DFT results

Task: estimate the HSE result for the (110) surface of Mg2ScZn (P4mm) (17.8 Å film).
Answer: work function 3.5 eV

Q: What does GGA-PBEsol give for BiNaK2 (10-10) (P63/mmc) (14.8 Å film)?
A: The work function is 2.5 eV.

Task: estimate the r²SCAN result for Ir2Ca3B (100) (C2/c) (4.5 Å film).
Answer: work function 3.2 eV

Task: estimate the MGGAC result for the (101) surface of Ta3Mo2Rh (P4/mmm) (9.1 Å film).
Answer: work function 3.6 eV

Q: What does LDA give for the (010) surface of CaAu3Sn3 (P21/m) (9.4 Å film)?
A: The work function is 4.3 eV.

Q: What does HSE give for PtRhMo (110) (I4mm) (3.9 Å film) (remark: doubtful)?
A: The work function is 4.8 eV.

Q: What does r²SCAN give for SnPd2Tm (110) (Fm-3m) (4.7 Å film) (remark: doubtful: the cell isn't fully relaxed)?
A: The work function is 3.1 eV.

Task: estimate the HISS result for a (311) film of Sn2Ir (about 8 Å thick).
Answer: work function 4.7 eV

Task: estimate the WC result for Au5Sc (10-10) (P-62m) (17.3 Å film).
Answer: work function 4.7 eV

Task: estimate the r²SCAN result for WVNb2C3 (11-20) (R3m) (6.1 Å film).
Answer: work function 3.6 eV

Task: estimate the HSE12s result for WU2 (100) (I4/mmm) (6.8 Å film).
Answer: work function 3.5 eV

Q: What does GGA-PBEsol give for Al3Co (100) (P42/mnm) (15.5 Å film)?
A: The work function is 4.3 eV.

Task: estimate the HSE result for AlNiMoTa (110) (F-43m) (8.7 Å film).
Answer: work function 4.4 eV

Q: What does HSE give for V5Si (010) (Cmmm) (6.1 Å film)?
A: The work function is 5.1 eV.

Task: estimate the r²SCAN result for the (101) surface of Zr4AuGe (P4/mcc) (8.4 Å film).
Answer: work function 3.6 eV

Task: estimate the vdW-DF2 result for PtRh2Mn3 (10-10) (P-3m1) (7.4 Å film).
Answer: work function 4.3 eV

Q: What does HSE give for the (110) surface of La2ScAg (P4mm) (5.0 Å film)?
A: The work function is 2.9 eV.

Q: What does GAM give for InRuZr6 (10-10) (R-3) (9.3 Å film)?
A: The work function is 3.5 eV.

Q: What does GGA-PBEsol give for Mo2V7 (100) (C2/m) (17.9 Å film)?
A: The work function is 3.9 eV.

Task: estimate the HSE result for CuSbTe (001) (Pnma) (9.0 Å film) (remark: doubtful).
Answer: work function 4.9 eV

Task: estimate the r²SCAN result for a (100) film of AlMn (about 8 Å thick (on the ordered crystal's own axes)) (remark: doubtful).
Answer: work function 4.7 eV

Q: What does HISS give for a (001) film of Co4Fe3 (about 10 Å thick ({100} on the underlying cubic axes), with Mn for the outermost Co)?
A: The work function is 3.5 eV.

Q: What does LDA give for Ni4CaSb2 (100) (P42/mnm) (11.3 Å film)?
A: The work function is 3.9 eV.

Q: What does r²SCAN give for Ni2YSiP (100) (I4mm) (7.7 Å film)?
A: The work function is 4.1 eV.